{"formula": "the gas-phase oxidative addition Ru(C2H5)Cp(CO) + HI → RuH(C2H5)CpI(CO)", "xc": "transition-state theory with Eckart tunneling on PW6B95-D3(BJ)//ωB97X-D3(BJ)", "remark": "the same calculation in ωB97M-V missed its lab check on rates; may be far slower at low pressure", "log₁₀ of the rate coefficient in cm³ molecule⁻¹ s⁻¹ at 100 °C in the high-pressure limit": -15.6, "log₁₀ of the rate coefficient in cm³ molecule⁻¹ s⁻¹ at 200 °C in the high-pressure limit": -15.1, "log₁₀ of the rate coefficient in cm³ molecule⁻¹ s⁻¹ at 300 °C in the high-pressure limit": -14.7, "log₁₀ of the rate coefficient in cm³ molecule⁻¹ s⁻¹ at 400 °C in the high-pressure limit": -14.4}
{"formula": "amorphous In2O3 network", "case": "reaction In-O + H2O → In-OH + H-O of one molecule with one In-O bond, initial state with the molecule next to one 2.02 Å bond chosen for a low-lying saddle point, target In bound to 6 O, departing O bound to 3 In at 98° and 138° from the bond", "xc": "r2SCAN+rVV10", "remark": "a learned potential made the glass; other bonds change too", "Bader charge on In at the site of attack [e]": 1.92, "Bader charge on the leaving O atom [e]": -1.27, "Bader charge q of the O from the incoming molecule [e]": -1.32, "q_Bader(transferred H) [e]": 0.63}
{"formula": "O-site vacancy in amorphous quaternary In–Ga–Zn–O, In:Ga:Zn = 1:2:1", "case": "171-atom cell, configuration 3", "xc": "HSE06 (relaxed in HSE06)", "remark": "a learned potential made the glass; not checked against measurements; the highest saddle's energy is only estimated; corrected for the glass's own relaxation", "macroscopic migration barrier, highest saddle on the easiest long-range path minus deepest-site energy, q = +2 [eV]": 1.58}
{"formula": "monoclinic HfO2", "case": "O_i center, net magnetization 1 μB (q = +1), 0 μB (q = 0)", "xc": "DD-r2SCAN", "remark": "one vibration describes it poorly; from an extrapolated curve; such barriers missed their lab check, and real ones can be far lower", "Marcus barrier height for electron trapping at the defect with charge +1 [eV]": 2.02}
{"formula": "RP-phase Sr3Ti2O7 with 4 Pb_Sr per 2 f.u.", "case": "lowest arrangement found, stress-free, space group P-1, the ideal Ruddlesden-Popper cell's axes a ≤ b", "xc": "DFT-LDA", "remark": "not checked against measurements; functionals give different space groups", "unit-cell dimension a [Å]": 3.848, "cell parameter along the b axis [Å]": 3.962, "c [Å]": 20.224, "unit-cell volume per formula unit (V/Z) [Å3]": 153.32, "mean angle subtended at a shared anion by adjacent octahedral cations [degrees]": 171.2, "largest deviation of α, β or γ from 90° [degrees]": 6.1}
{"formula": "Mo(110) (clean surface)", "case": "reaction MoCp2H2 → C10H11Mo* + H* (by C-H scission; MoCp2H2 = bis(cyclopentadienyl)dihydridomolybdenum) at a full inhibitor layer of aniline (bound by aniline → C6H6N* + ½ H2; 2.6 per nm²), 1.54 nm² of surface per supercell", "xc": "r2SCAN+rVV10", "remark": "not checked against measurements; from a constrained structure, not a true saddle; the true top may be higher", "saddle-point energy relative to the isolated reactants [eV]": 1.71, "energy barrier with respect to the adsorbed state [eV]": 2.48, "transition-state destabilization by the inhibitor (positive if raised), inhibited minus uninhibited surface at their respective best sites [eV]": 4.81}
{"formula": "amorphous form of Ga2O3", "case": "Ga atom (with a share of the trapped electrons; neighbours O at 1.86, 1.88 and 1.92 Å; nearest metal Ga at 2.41 Å; 4.73 Å from the defect) at interstitial H (charge -1; as a hydroxyl; nearest metals Ga at 2.4 Å, Ga at 2.5 Å, Ga at 2.5 Å, Ga at 2.6 Å and Ga at 2.9 Å)", "xc": "r2SCAN meta-GGA", "remark": "not checked against measurements; a learned potential made the glass; metals trap two of the electrons, and in HSE06 such forms are almost never as stable as charge +1; without the cell's charged background, about 0.2 eV higher per unit of positive charge; with the core hole its sign may differ", "initial-state Ga 1s core-level binding energy shift relative to the Ga average in the defect-free film [eV]": 0.03, "initial-state Ga 1s core-level shift (CLS) from the same atom's binding energy in the pristine structure [eV]": -0.18}
{"formula": "gas-phase dissociative ionization e⁻ + SbH2(SiMe3) → SbH2⁺ + SiMe3 + 2 e⁻", "xc": "r2SCAN-D4//ωB97X-D3(BJ)", "remark": "not checked against measurements", "thermochemical threshold Eth(0 K) [eV]": 11.32}